Computed values

Task: estimate the HSE06 result for Si on Zr's site next to interstitial O in monoclinic ZrO2 in P21/c (in its lowest form at each charge) (remark: the supercell may bias an open shell's anisotropy; not checked against measurements).
Answer: slope of the formation energy with tensile biaxial strain in the (001) plane (charge +1, Fermi level at the valence band top) 144 meV/% and slope of the formation energy with tensile strain under uniaxial stress along [100] (charge +1, Fermi level at the valence band top) 74 meV/%